| Compound | Symmetry | System | Theory | Remark | Result |
|---|---|---|---|---|---|
| WVS₄ | - | 2D sheet | r²SCAN | without LO-TO splitting | highest optical phonon frequency at Γ 426 cm⁻¹ |
| ordered LiTa₀.₅Nb₀.₅S₃ | R3, #146 | - | PBEsol | - | formation energy -1.05 eV/atom |
| ordered K₀.₅Li₀.₅TaO₃ | R3, #146 | - | PBEsol | - | formation energy -2.72 eV/atom |
| FeCoPtNi | Pmmm | - | PET-OMat-S (machine-learned potential) | - | mean atomic volume 12.4 A^3/atom |